Within r²SCAN+rVV10, Ag2ZnIn2S5 in #20 is found to have a shear modulus of 16 GPa and a modulus of elasticity in tension of 46 GPa.